| Crystal | Space group | System | Functional | Remark | Result |
|---|---|---|---|---|---|
| scheelite-type scandium vanadate | - | Nb-for-Sc substitution, 1 out of 8 | DFT-HSE06 | - | energy of substitution 2.00 eV |
| L12 TiRh3 | - | Ge-for-Ti substitution, 1 out of 8 | DFT-HSE06 | - | DOS near EF (about ±0.4 eV) 0.564 states/eV per atom |
| Si2Sb2TeS5 | P1 | - | rev-vdW-DF2 | - | density 3.913 g/cm³; ⟨dNN⟩ 2.317 angstrom; a-axis length 6.519 angstrom; unit cell dimension b 6.589 angstrom; unit-cell parameter c 7.619 angstrom; average nearest-neighbor distance for tellurium atoms 2.542 angstrom |
| CaPd7 | Fm-3m | Co-for-Pd substitution (next to 12 Pd), 1 out of 28 | r²SCAN+rVV10 | - | DOS near EF (about ±0.4 eV) 0.960 states/eV per atom; maximum site-projected spin moment 2.384 μ_B |
| YSc2Ag3S6 | P31m | - | DFT-r2SCAN | - | polycrystalline transverse sound velocity 2.242 km s⁻¹; Debye temperature from elastic constants 269.5 K |
| Cr4AlB6 MAB phase | - | - | DFT-HSE06 | - | DOS near EF (about ±0.4 eV) 0.222 states/eV per atom |
| Fe3PtPd2 | Pmmm | - | DFT-HSE06 | - | DOS near EF (about ±0.2 eV) 0.399 states/eV per atom; spin polarization P close to the Fermi level -54.18 %; maximum site-projected spin moment 3.451 μ_B |
| Pb2CdSSe2 | I4mm | - | PET-OMat-S (machine-learned potential) | - | enthalpy of formation -0.51 eV atom⁻¹ |
| Ni3Cu7 | C2/m | (010) surface, 7.1 Å film | MS-PBEl | - | theoretical Eg 0.00 eV |
| L12 VRh3 | - | Co-for-vanadium substitution, 1 out of 8 | AM05 | - | DOS near EF (about ±0.4 eV) 0.886 states/eV per atom; spin polarization P close to the Fermi level -5.15 %; total spin magnetic moment of the cell 3.716 μ_B; maximum site-projected spin moment 2.051 μ_B |
| Co3Ni2O8 | C2/m | - | MACE-MPA-0 (machine-learned potential) | - | wavenumber of the lowest-lying optical phonon at the Brillouin zone centre (negative if imaginary) 144.4 cm⁻¹ |
| IrGe4 | C2/c | - | optB86b-vdW | - | DOS near EF (about ±0.4 eV) 0.317 states/eV per atom |
| ScHf3Te8 | C2/m | neutral interstitial Sc, calculated in a cell of 24 atoms | rev-vdW-DF2 | - | DOS near EF (about ±0.4 eV) 0.271 states/eV per atom |
| BaLa5Sb6 | C2/m | (010) surface plane, 13.9 Å thin film | DFT-HSE06 | - | DOS near EF (about ±0.2 eV) 0.295 states/eV per atom |
| NaN3 | R-3m | (10-10) surface, 7.4 Å film | LAK | - | ionisation energy 4.20 eV |
| Ca2Al3 | Fdd2 | (100) surface, 7.6 Å film | DFT (LDA) | - | DOS near EF (about ±0.2 eV) 0.706 states/eV per atom |
| TaAl2 | Pnma | - | DFT-HSE06 | - | DOS near EF (about ±0.4 eV) 0.317 states/eV per atom |
| Sc4BiAsSe2 | P2/m | S substituting for Se (site 2 of 2), 1 in 8 | PET-MAD-S 1.6 (machine-learned potential) | - | energy of substitution -0.54 eV |
| Hf4ZrCo5 | P4/mmm | (110) surface plane, 4.4 Å thin film | DFT-HSE06 | doubtful | DOS near EF (about ±0.2 eV) 0.534 states/eV per atom; maximum site-projected spin moment 1.472 μ_B |
| Ba2Ag2SeTeF2 | P4mm | Bi-for-Se substitution, 1 out of 4 | DFT-HSE06 | doubtful | total spin magnetic moment of the cell 1 μ_B |
| Y4Ga2N | - | film, in (001) orientation,, film thickness ~15 Å, plane indexed on the ordered lattice | WC | - | DOS near EF (about ±0.2 eV) 0.507 states/eV per atom |
| MnAuAg | I4mm | - | PET-OMat-S (machine-learned potential) | - | enthalpy of formation -0.02 eV atom⁻¹ |
| Ti2MoGe2 | P4/mbm | - | SevenNet-0 (machine-learned potential) | - | Hill shear modulus 44.77 GPa; E_Hill 122.2 GPa; elastic stiffness coefficient c11 230.0 GPa; elastic stiffness coefficient c12 160.3 GPa; elastic stiffness coefficient c13 115.3 GPa; elastic stiffness coefficient c33 161.0 GPa |
| MgPbSn2Te4 | P2/m | Sb-for-Pb substitution, 1 out of 4 | HSE12 | doubtful | total spin magnetic moment of the cell 1 μ_B |
| V2W7 | P-3m1 | - | optB88-vdW | - | DOS near EF (about ±0.2 eV) 0.392 states/eV per atom |
| Ba4Te3SeS4 | Cm | - | r²SCAN+D3(BJ) | - | enthalpy of formation -1.58 eV atom⁻¹ |
| Zn6Se4TeS | C222 | - | GW (G₀W₀@r²SCAN) | - | theoretical Eg 2.54 eV |
| Mg5AgZn2 | Fmmm | Cu-for-Zn substitution, 1 out of 8 | DFT-HSE06 | doubtful: it includes the strain energy of another functional's geometry | energy of substitution -0.10 eV |
| Fe5CoRh2 | I4/mmm | - | DFT (LDA) | - | volume 11.7 Å3/atom |
| BaTiNiAs2 | - | film, in (100) orientation,, thickness ~12 Å, Zr replacing the outermost Ti atoms | DFT-HSE06 | - | maximum site-projected spin moment 0.843 μ_B |
| sodium hexafluorostannate | P-31m | Cl-for-F substitution, 1 out of 36 | DFT-HSE06 | - | a-axis length 5.540 angstrom; unit-cell parameter c 4.809 angstrom; mean dopant–nearest-neighbour distance 2.361 angstrom; volume change per atom 2.318 % |
| CsLaTe2 | P63/mmc | Bi-for-Te substitution, 6.25% Bi substitution | TASK | - | theoretical largest Eg near the Fermi energy 2.018 eV; theoretical HOMO-LUMO gap 0.000 eV |